hexagonal intermetallic YAu2Al (#194), element: Al | DFT (PBE) | field gradient Vzz at Al: 2.95 10²¹ V/m² | asymmetry η of the gradient at Al: 0.00 | quadrupole coupling of ²⁷Al: 10.47 MHz | frequency of ²⁷Al's highest NQR line: 3.14 MHz
LaPt2Al3 (P6/mmm) | r2SCAN+rVV10 | field gradient Vzz at Al: -1.94 10²¹ V/m² | asymmetry η of the gradient at Al: 0.38 | frequency of ²⁷Al's highest NQR line: 2.01 MHz
LuAl (Pbcm) | r2SCAN+rVV10 | field gradient Vzz at Al: -1.69 10²¹ V/m² | asymmetry η of the gradient at Al: 0.10 | frequency of ²⁷Al's highest NQR line: 1.79 MHz | quadrupole coupling of ²⁷Al: 5.99 MHz